Calculated properties

crystal & space group & case & method & result \\
\hline
silica & I-42d, No. 122 & Pt atom occupying a Si lattice site, 1/16 substitution & HSE06 & calculated energy of the lowest unoccupied state relative to the highest occupied state 2.233 eV; net spin magnetic moment per cell 2 μ_B; maximum site-projected spin moment 0.851 μ_B \\
InSnCrF6 & P3 & sheet, 1 layer & rev-vdW-DF2 & total magnetic moment per atom 0.33 μ_B/atom \\